Relaxed structures from a DFT study of the recoil ejection of Br from the surface of initially bare amorphous HfO2, then modified (O replaced by 2 Br: 0.8 per nm²)

They can include metastable forms, forms that only their symmetry keeps from distorting, and reference structures, such as a clean host or a free molecule. Many lattices were held, and may come from another functional. Learned potentials proposed many of the starting structures, and made any amorphous part.

A slab (2 Br, 6 H, 28 Hf and 58 O atoms), relaxed in r2SCAN with the first 49 atoms held:
94
Lattice="11.0452 0 0 -0.3012 10.8186 0 0 0 25.8" pbc="T T F"
H 3.936 6.808 2
O 4.147 7.473 2.655
H 0.503 1.544 3.021
H 2.618 3.776 3.006
O 1.034 0.885 3.479
O 1.971 3.436 3.627
H 6.892 8.544 3.691
O 1.544 9.102 3.87
O 9.528 8.735 4.066
Hf 3.057 7.979 4.209
H 4.377 10.627 4.22
O 2.018 6.307 4.3
O 4.565 9.685 4.311
O 6.901 8.257 4.61
Hf -0.088 9.996 4.558
O 10.165 4.413 4.75
Hf 2.333 1.742 4.914
O 4.261 1.958 4.916
Hf 1.026 4.792 4.981
H 6.879 6.044 4.958
O 9.872 0.572 5.287
O 6.962 5.309 5.578
O 7.571 2.533 5.751
Hf 8.725 8.243 5.782
O 1.72 0.124 5.932
Hf 5.617 9.168 6.042
O 1.548 3.061 6.13
Hf 8.717 4.309 6.109
O 3.958 7.954 6.117
Hf 5.618 2.347 6.356
O 9.403 6.454 6.389
O 10.53 9.066 6.431
O 5.564 0.263 6.567
Hf 8.797 1.012 6.78
O 7.66 9.826 6.836
O 0.983 5.385 6.872
O 5.046 4.194 6.951
O 6.887 7.56 6.973
O 9.74 2.813 7.215
Hf 6.206 5.764 7.69
O 1.466 8.172 7.661
Hf 0.733 10.249 7.7
Hf -0.152 6.857 7.828
Hf 0.517 3.438 7.92
O 7.726 4.499 7.956
O 4.279 2.079 8.061
O 6.846 1.814 8.203
Hf 3.387 7.977 8.179
O 5.192 9.052 8.168
O 9.926 0.179 8.29
O 4.17 6.147 8.282
O 0.964 1.474 8.354
O 10.336 5.047 8.612
O 2.813 10.193 8.573
Hf 5.124 0.29 8.657
Hf 7.388 8.723 8.738
Hf 4.023 3.976 8.755
O 9.426 8.072 8.842
O 2.052 4.008 9.12
O 6.789 6.903 9.4
Hf 7.486 3.154 9.601
O 5.786 4.459 9.593
O 6.659 10.434 9.587
O 0.474 9.914 9.708
O 0.501 6.818 9.938
Hf 10.744 1.04 10.005
O -0.053 3.111 10.181
O 3.058 8.13 10.24
O 8.742 1.652 10.382
O 4.432 0.224 10.595
O 3.866 2.852 10.598
Hf 10.423 5.141 10.597
O 8.434 4.732 10.651
Hf 2.271 10.064 10.732
Hf 10.293 8.544 10.794
O 7.956 8.663 10.938
Hf 1.952 3.238 10.987
O 3.446 5.302 10.98
O 1.569 1.221 11.057
O 6.362 2.704 11.226
Hf 7.631 6.557 11.171
Hf 7.697 10.761 11.248
Hf 2.108 6.767 11.441
O 9.719 10.442 11.404
Hf 5.073 4.385 11.726
O 9.621 6.778 11.651
O 1.004 4.908 11.788
O 1.043 8.598 11.786
Hf 5.067 1.406 12.141
O 6.304 5.824 12.316
O 6.699 0.381 12.597
O 4.525 3.078 13.08
Br 3.002 10.604 13.384
Br 3.072 6.832 13.788
